At the r2SCAN+rVV10 level, Mn2FeCl7 (No. 1) shows a V/N of 21 A^3/atom.

At the r2SCAN+rVV10 level, Cu2ZnI4 (No. 82) shows a V/N of 30 A^3/atom.